Calculated properties

rhombohedral B<sub>2</sub>NP (R3m, no. 160)
functional: DFT (r2SCAN)
calculated band gap: 0.39 eV

monoclinic CoFeNi<sub>8</sub>PdPt (Pm, no. 6)
functional: PET-OMat-S (machine-learned potential)
cell volume per atom: 11.7 Å³ per atom

Al2AsSb (Cm)
functional: DFT (PBE)
E<sub>form</sub>: -0.30 eV atom⁻¹

tetragonal GaN<sub>2</sub>Sc (P-4m2, no. 115), neutral Ga vacancy, 32-atom simulation cell, with respect to the elemental phases
functional: DFT (r2SCAN)
defect formation energy: 7.13 eV